1. 4H-silicon carbide, interstitial molybdenum, 4H polytype, charge +3, spin 3/2, about C3v symmetry, nucleus: Mo with 6 C at 2.11 to 2.32 Å and 6 Si at 2.27 to 2.56 Å, part of the defect and with the most spin: r2SCAN on HSE06 geometries (remark: not checked against measurements; the ground state is unsure) CQ(⁹⁵Mo) -0.99 MHz